| Compound | Symmetry | System | experiment | Method | Remark | Result |
|---|---|---|---|---|---|---|
| LuAgTe<sub>2</sub> | P3m1 | - | density 8.06 g/cm³ (trigonal, CuScS2 type, X-ray) | r²SCAN | - | mass density 7.22 g/cm^3; energy above the lowest-energy combination of other phases 28 meV/atom; atomisation energy per atom 3.92 eV per atom |
| Rb2WSe4 | Pnma | - | - | a photodiode's simulation (drift-diffusion, with HSE06's gap and carriers and r²SCAN+rVV10's spectrum) | for evenly absorbed light, since the calculation absorbs none | PD bandwidth 2.04 GHz; photodiode saturation current density 677.1 A/cm² |
| Hf3ZrO | P-1 | gap: HSE06 | - | r²SCAN, with independent particles | - | thickness giving an optical density (OD) of 3 at a wavelength of 193 nm 58 nm; film RI at 193 nm 1.52; film extinction coefficient at 193 nm 1.86 |
| alpha-As2Te3 | C2/m | (401) surface | - | r²SCAN+rVV10 | - | specific surface energy 0.23 J/m2 |
| TbMnSi | P4/nmm | - | - | r²SCAN+DMFT at 600 K with a fixed double counting | 4f levels left out | DMFT-calculated visible light transmission (VLT) through a 10 nm metal layer 31 %; calculated paramagnetic-state gap in the dynamical mean-field theory calculation of optical properties 0.0 eV; ratio of DMFT to DFT optical spectral weight up to 0.5 eV 63 %; α(5000 nm) from DMFT 22.1 per μm; reflectance at a wavelength of 5000 nm from dynamical mean-field theory 80 %; DMFT solar absorptance of a flat surface 47.6 % |
| P4ON6 | Pnnm | - | - | an optimally tuned hybrid (PBE-based) | - | calculated energy difference ΔE<sub>g</sub> between the smallest direct and fundamental band gaps using the optimally tuned (OT) hybrid 0.33 eV; tuned short-range Fock exchange fraction α 30.7 %; quadratic spread of the Wannier function used to tune the functional 1.17 Å² |
| AgZn<sub>2</sub>InTe<sub>4</sub> | I-4 | - | - | r²SCAN+rVV10 | - | mass density 5.86 g/cm^3; energy above the lowest-energy combination of other phases 7 meV/atom; atomisation energy per atom 2.82 eV per atom |
| Cd1 Ni4 Tm1 | F-43m | - | - | r²SCAN | 4f moments left out | net spin moment 0.11 Bohr magnetons per atom |
| GaAl<sub>4</sub>Sb<sub>5</sub> | Imm2 | (010) surface | - | r²SCAN | - | specific surface energy 0.60 J/m2 |
| ZnSb2O6 | P42/mnm | - | - | r²SCAN | - | formation energy -1.60 eV per atom |
| Cu4 Hg1 Nd1 | F-43m | - | - | GGA-PBEsol | - | shear modulus 44 GPa; Young's modulus E 117 GPa |
| fingerite (Cu<sub>11</sub>V<sub>6</sub>O<sub>26</sub>) | - | - | - | r²SCAN+U | - | MFP above which phonons contribute half of κ<sub>L</sub> at 300 K from the Boltzmann transport equation with r²SCAN+U 21.5 nm; relative weight of four-phonon processes in the scattering of heat-conducting phonons at 300 K (r2SCAN+U Boltzmann transport) 16.0 % |
| SrCaTi2O6 | Cmcm | - | - | r²SCAN+rVV10 | - | mass density 4.62 g/cm^3; energy above the lowest-energy combination of other phases 15 meV/atom; atomisation energy per atom 6.61 eV per atom |
| orthorhombic perovskite LaScO<sub>3</sub> | - | - | - | a model fitted to full electron-phonon transport (PBEsol, on bands fitted to HSE06's) | - | maximum n-type power factor (direction-averaged, from a model fitted to full matrix elements) 3.3 μW/(cm K²) |
| HfS<sub>2</sub>Br<sub>2</sub> | C2/m | - | - | r²SCAN+D4 | - | formation energy -1.33 eV per atom |
| Na<sub>2</sub>PdS<sub>2</sub> | Cmc2<sub>1</sub> | - | - | HSE06+D3 | - | formation energy -1.03 eV per atom |